* Nb2FeIr (#123): MACE-MPA-0 (machine-learned potential) elastic constant C44 42.68 GPa, Poisson's ratio (Voigt–Reuss–Hill average) 0.412, longitudinal sound velocity v_l (polycrystalline) 4.349 km s⁻¹, aggregate shear-wave velocity V_S 1.679 km s⁻¹, Debye temperature Θ_D from the average sound velocity 227.2 K
* Ta3W4 (R3m): EAM (force field) elastic constant C44 104.4 GPa, Poisson's ratio (Voigt–Reuss–Hill average) 0.308, longitudinal sound velocity v_l (polycrystalline) 4.709 km s⁻¹, aggregate shear-wave velocity V_S 2.481 km s⁻¹, Debye temperature Θ_D from the average sound velocity 323.4 K
* La2Ni4CuSi3 (#115): SevenNet-0 (machine-learned potential) elastic constant C44 34.47 GPa, Poisson's ratio (Voigt–Reuss–Hill average) 0.390, longitudinal sound velocity v_l (polycrystalline) 4.727 km s⁻¹, aggregate shear-wave velocity V_S 2.010 km s⁻¹, Debye temperature Θ_D from the average sound velocity 267.4 K
* PtCuGaMg (F-43m): DFT (PBEsol) elastic constant C44 70.91 GPa, Poisson's ratio (Voigt–Reuss–Hill average) 0.402
* NbFeAs (#189): SevenNet-0 (machine-learned potential) (remark: not the ground state) elastic constant C44 49.27 GPa, Poisson's ratio (Voigt–Reuss–Hill average) 0.427, longitudinal sound velocity v_l (polycrystalline) 5.359 km s⁻¹, aggregate shear-wave velocity V_S 1.908 km s⁻¹, Debye temperature Θ_D from the average sound velocity 265.8 K
* Hf2IrGe2 (#127): MACE-MPA-0 (machine-learned potential) elastic constant C44 101.8 GPa, Poisson's ratio (Voigt–Reuss–Hill average) 0.299, longitudinal sound velocity v_l (polycrystalline) 4.503 km s⁻¹, aggregate shear-wave velocity V_S 2.409 km s⁻¹, Debye temperature Θ_D from the average sound velocity 310.2 K
* WZr2Mo2C5 (#160): PET-OMAD-S (machine-learned potential) elastic constant C44 113.7 GPa, Poisson's ratio (Voigt–Reuss–Hill average) 0.315, longitudinal sound velocity v_l (polycrystalline) 6.864 km s⁻¹, aggregate shear-wave velocity V_S 3.568 km s⁻¹, Debye temperature Θ_D from the average sound velocity 533.2 K
* NbZn2Co (#123): SevenNet-0 (machine-learned potential) elastic constant C44 43.33 GPa, Poisson's ratio (Voigt–Reuss–Hill average) 0.407
* Ag4Ni5 (#139): EAM (force field) elastic constant C44 60.70 GPa, Poisson's ratio (Voigt–Reuss–Hill average) 0.361, longitudinal sound velocity v_l (polycrystalline) 3.919 km s⁻¹, aggregate shear-wave velocity V_S 1.826 km s⁻¹, Debye temperature Θ_D from the average sound velocity 254.1 K
* FePdAl2 (#123): SevenNet-0 (machine-learned potential) elastic constant C44 79.57 GPa, Poisson's ratio (Voigt–Reuss–Hill average) 0.333, longitudinal sound velocity v_l (polycrystalline) 5.828 km s⁻¹, aggregate shear-wave velocity V_S 2.918 km s⁻¹, Debye temperature Θ_D from the average sound velocity 414.8 K
* Y2Cu4As5 (#139): PET-OMAD-S (machine-learned potential) elastic constant C44 44.94 GPa, Poisson's ratio (Voigt–Reuss–Hill average) 0.300, longitudinal sound velocity v_l (polycrystalline) 4.660 km s⁻¹, aggregate shear-wave velocity V_S 2.490 km s⁻¹, Debye temperature Θ_D from the average sound velocity 320.8 K
* Ba2PbRu3O9 (R-3m): SevenNet-l3i5 (machine-learned potential) elastic constant C44 9.82 GPa, Poisson's ratio (Voigt–Reuss–Hill average) 0.401, longitudinal sound velocity v_l (polycrystalline) 4.413 km s⁻¹, aggregate shear-wave velocity V_S 1.796 km s⁻¹, Debye temperature Θ_D from the average sound velocity 250.8 K
* Rh5TlAl4 (#123): PET-OMat-S (machine-learned potential) elastic constant C44 38.72 GPa, Poisson's ratio (Voigt–Reuss–Hill average) 0.332, longitudinal sound velocity v_l (polycrystalline) 5.128 km s⁻¹, aggregate shear-wave velocity V_S 2.571 km s⁻¹, Debye temperature Θ_D from the average sound velocity 352.1 K
* Mn2SeTe (#156): HSE06 hybrid DFT (remark: not the ground state) elastic constant C44 12.18 GPa, largest single-site spin moment (m_max) 4.667 μB, Poisson's ratio (Voigt–Reuss–Hill average) 0.363, longitudinal sound velocity v_l (polycrystalline) 3.787 km s⁻¹, aggregate shear-wave velocity V_S 1.756 km s⁻¹, Debye temperature Θ_D from the average sound velocity 190.3 K
* CuNi2In (#119): SevenNet-l3i5 (machine-learned potential) elastic constant C44 59.13 GPa, Poisson's ratio (Voigt–Reuss–Hill average) 0.362, longitudinal sound velocity v_l (polycrystalline) 4.551 km s⁻¹, aggregate shear-wave velocity V_S 2.115 km s⁻¹, Debye temperature Θ_D from the average sound velocity 298.7 K
* CdZn7Se8 (#156): MACE-MPA-0 (machine-learned potential) elastic constant C44 19.48 GPa, Poisson's ratio (Voigt–Reuss–Hill average) 0.315, longitudinal sound velocity v_l (polycrystalline) 4.130 km s⁻¹, aggregate shear-wave velocity V_S 2.145 km s⁻¹, Debye temperature Θ_D from the average sound velocity 246.1 K
* ScBi3Sb2Se9 (#156): MACE-MPA-0+D3(BJ) (machine-learned potential) elastic constant C44 17.13 GPa, Poisson's ratio (Voigt–Reuss–Hill average) 0.304
* Al2FeCu2 (#139): MACE-MPA-0 (machine-learned potential) elastic constant C44 115.4 GPa, Poisson's ratio (Voigt–Reuss–Hill average) 0.286, longitudinal sound velocity v_l (polycrystalline) 6.299 km s⁻¹, aggregate shear-wave velocity V_S 3.451 km s⁻¹, Debye temperature Θ_D from the average sound velocity 496.9 K
* VMo2C2 (#166): SevenNet-l3i5 (machine-learned potential) elastic constant C44 96.26 GPa, Poisson's ratio (Voigt–Reuss–Hill average) 0.354, longitudinal sound velocity v_l (polycrystalline) 6.992 km s⁻¹, aggregate shear-wave velocity V_S 3.326 km s⁻¹, Debye temperature Θ_D from the average sound velocity 495.2 K
* TiMnSe8 (#89): MACE-MPA-0 (machine-learned potential) elastic constant C44 10.61 GPa, Poisson's ratio (Voigt–Reuss–Hill average) 0.248, longitudinal sound velocity v_l (polycrystalline) 3.054 km s⁻¹, aggregate shear-wave velocity V_S 1.768 km s⁻¹, Debye temperature Θ_D from the average sound velocity 205.1 K
* Cs2MnF4 (I4/mmm): DFT (PBEsol) elastic constant C44 7.63 GPa, largest single-site spin moment (m_max) 4.445 μB, Poisson's ratio (Voigt–Reuss–Hill average) 0.336, longitudinal sound velocity v_l (polycrystalline) 3.383 km s⁻¹, aggregate shear-wave velocity V_S 1.682 km s⁻¹, Debye temperature Θ_D from the average sound velocity 209.0 K
* IrSn2 (#225): HSE06 hybrid DFT elastic constant C44 34.28 GPa, Poisson's ratio (Voigt–Reuss–Hill average) 0.373, longitudinal sound velocity v_l (polycrystalline) 4.035 km s⁻¹, aggregate shear-wave velocity V_S 1.816 km s⁻¹, Debye temperature Θ_D from the average sound velocity 220.1 K
* TiBi2ScO6 (#146), with the lattice vectors of TiBi2FeO6: MACE-MPA-0 (machine-learned potential) elastic constant C44 41.26 GPa, Poisson's ratio (Voigt–Reuss–Hill average) 0.308, longitudinal sound velocity v_l (polycrystalline) 4.601 km s⁻¹, aggregate shear-wave velocity V_S 2.423 km s⁻¹, Debye temperature Θ_D from the average sound velocity 340.9 K
* FeIr4In3 (#123), with the lattice vectors of FeIr4Al3: HSE06 hybrid DFT elastic constant C44 201.8 GPa, largest single-site spin moment (m_max) 3.463 μB